compound	symmetry	theory	remark	result
WVP2	Imm2, #44	optB88-vdW	-	mean density of states in a window of roughly ±0.2 eV centred on EF 0.532 states/eV per atom; mean Fermi velocity ⟨vF⟩ 3.709 10⁵ m/s
WTl6O12	R-3, #148	GGA-PBEsol	-	E_form -1.03 eV per atom
GaPt2Lu2	C2/m, #12	HSE	-	calculated band gap 0.00 eV
Rb2NaInI4	P2/m	PET-MAD-S 1.6 (machine-learned potential)	-	E_form -1.46 eV per atom
Ge7Sn3	Imm2, #44	PET-MAD-S 1.6 (machine-learned potential)	-	lowest Γ-point phonon frequency excluding acoustic modes (imaginary reported as negative) 44.24 cm⁻¹
NiCo3Mn	Cm, #8	HISS	doubtful: the cell isn't fully relaxed	average volume per atom 12.9 A^3/atom
B2Al2P3Sb	R3m, #160	r²SCAN	-	average volume per atom 17.6 A^3/atom
NiCuAg8	Cmmm, #65	r²SCAN	without LO-TO splitting	highest optical phonon frequency at Γ 200 cm⁻¹